First-principles data

the ZnF(a) → Zn(a) + F(a) dissociation step on the Ru(0001) facet was studied in rev-vdW-DF2 (remark: this method missed its lab check), where its activation barrier from the adsorbed reactant equals 0.34 eV.
the surface reaction CH<sub>3</sub>CH<sub>2</sub>I_ads → CH<sub>2</sub>CH<sub>2</sub>I_ads + H_ads on Mo(110) with 2.7 × 10¹⁴ cm⁻² of preadsorbed CH<sub>2</sub>CHCH<sub>2</sub> (A = 1.12 nm²) was studied in rev-vdW-DF2 (remark: this method missed its lab check on clean surfaces' barriers; the barrier may be too high, as the path starts above the reactants' lowest state; the saddle is mainly another motion than the bond's breaking; further bonds break past the saddle), where its activation barrier from the adsorbed reactant equals 0.37 eV and its reverse activation barrier from the separately adsorbed products equals 0.30 eV.